crystal & symmetry & case & method & remark & result \\
\hline
sapphire (Al$_2$O$_3$) & - & F$_{\mathrm{O}}$–H$_{\mathrm{i}}$ pair, M$_{tot}$ = 1 μ_B at q = -1, M$_{tot}$ = 0 μ_B at q = -2, metastable state at q = -1 & HISS & one charge is never the lowest (negative U); it has rearranged away from the named sites & ΔQ (-1/-2) 3.43 amu^½ Å; maximum displacement of any atom between the q = -1 and q = -2 geometries 0.47 Å \\
TiN(111) slab with a full monolayer of NH at the lattice sites of the next N layer & - & gain peak (mostly the N-H stretch of weakly hydrogen-bonded NH bonded to three Ti) in the infrared difference spectrum (after less before, reacting groups only, field normal to the surface, 20 cm-1 line width) of the step N-H* + MoO2Cl2 → N-MoO2Cl* + HCl, 0.9 nm² per periodic cell & r2SCAN+rVV10 & not checked against measurements; an idealized termination; the product may have lower forms & integrated absorption intensity A gained per cell, as for one IR line of equal height 46 km/mol \\
trigonal Ta$_2$C (tantalum carbide) & P-3m1, no. 164 & point defect Sn$_{\mathrm{i}}$ & PBEsol on r2SCAN geometries & not checked against measurements & Sn defect formation energy (reference: elemental bulk Sn) 8.25 eV \\
cubic Ru-Ti compound RuTi & Pm-3m, no. 221 & Cr diffusion by exchange with a vacancy, on the Ti sublattice, in a pair with one Ti vacancy & r2SCAN & not checked against measurements; an upper bound; activation energies built on it missed their lab check & E$_m$ (3D) 2.67 eV; E$_{saddle}$,max (solute hops) − E$_{min}$ (solute–vacancy pair) 2.55 eV \\
H-terminated Ge(001)-(2×1) except at the reaction site & - & reaction Si2H5* + H* → SiH2* + SiH4(g) (elimination from an adsorbed fragment; the group's SiH3 leaves with the other site's H, and its Si atom bonds to that site) at the two atoms of one dimer (Ge-Si2H5 and Ge-H), in-plane supercell area 2.56 nm² & transition-state theory on RPBE//r2SCAN+rVV10 & not checked against measurements; a lower path may exist; a spin crossing wasn't calculated & base-10 logarithm of the barrier-crossing rate constant in s⁻¹ at 300 °C -4.3; base-10 logarithm of the barrier-crossing rate constant in s⁻¹ at 400 °C -1.5; base-10 logarithm of the barrier-crossing rate constant in s⁻¹ at 500 °C 0.5 \\
amorphous 2:1:3 indium-gallium-zinc oxide & - & O atom (bonded to 2 In and 2 Zn; 2.61 Å from the defect) at an O vacancy holding two H (charge 0; as two H on metals; the missing O was bonded to 3 In and 1 Zn; nearest metals In at 2.0 Å, In at 2.1 Å, Zn at 2.5 Å, In at 2.6 Å and Zn at 3.2 Å) & r2SCAN & such values missed their lab check; a learned potential made the glass; the sign means little, as η is near 1 & nuclear quadrupole coupling constant C_Q of ¹⁷O 2.99 MHz; asymmetry parameter η of the electric field gradient tensor 0.91 \\
zircon (O$_4$SiZr) & - & Y$_{\mathrm{Zr}}$–V$_{\mathrm{O}}$ pair, charge 0, spin 1/2, about Cs symmetry, nucleus: O with 1 Si at 1.61 Å and 2 Zr at 2.23 to 2.25 Å, 1.61 Å from the atom with the most spin & HSE06 & this charge is never the stable one & isotropic hyperfine interaction with the oxygen-17 nucleus -54.3 MHz; ¹⁷O dipolar hyperfine coupling T (A∥ = a$_{iso}$ + 2T) -14.1 MHz; ¹⁷O quadrupolar coupling constant C$_Q$ 3.50 MHz; η$_Q$ 0.88; spin density integrated over the atom's Voronoi cell 0.088 electrons; PAW-sphere s spin population of the atom 0.006 electrons \\
amorphous HfO2 with 6.7 OH per nm² & - & Hf atom (in C6H16HfN2; bonded to 2 N, and to 3 O of the surface) of the adsorbed product of the step O-H* + O-Hf(NEtMe)3* → (O)2Hf(NEtMe)2* + HNEtMe (earlier: Hf(NEtMe)4 binds at O-H and loses NEtMe as HNEtMe), coverage 0.84 per nm² & HSE06 ΔSCF on r2SCAN+rVV10 geometries & its lab check passed, but had no case like this; one small patch, and a learned potential made the glass; the product may have lower forms; less sure for a transition metal in a compound & Hf 4f7/2 BE shift from the substrate signal -0.32 eV \\
EtOH adsorbed on α-quartz SiO2(10-10) with 7.6 vicinal silanols per nm² & - & coverage 0.76 × 10¹⁴ cm⁻², molecular state & HSE06-D3//r2SCAN+rVV10 & the same calculation in r2SCAN+rVV10 missed its lab check & ΔE$_{ads}$ (negative means binding) -0.80 eV \\
4H-CSi & - & point defect Ir$_{\mathrm{Si}}$, 4H polytype, charge -2, spin 3/2, on the hexagonal site of Si, about C3v symmetry, nucleus: Ir with 4 C at 2.06 to 2.08 Å, part of the defect and with the most spin & r2SCAN on HSE06 geometries & - & spin density integrated over the atom's Voronoi cell 1.205 electrons \\
bare rutile TiO2(110) & - & ordered monolayer of the phosphonic acid C10H6F17O3P (R-PO(OH)2 → RPO3H* + H*, R = 1H,1H,2H,2H-perfluorodecyl, H* on a surface anion), 3.49 molecules per nm², 2 per cell & rev-vdW-DF2 & this kind of calculation missed its lab check; sensitive to the slab's thickness; such changes were mostly too negative & Φ$_{coated}$ − Φ$_{uncoated}$ (step in E$_{vac}$ at zero band bending) 0.78 eV \\
gaseous MgH(OH) & - & name: hydrido(hydroxo)magnesium & binary-encounter-Bethe (BEB) theory on Hartree-Fock orbitals with an ωB97M-V threshold & this method missed its lab check & peak electron-impact TICS 5.01 Å² \\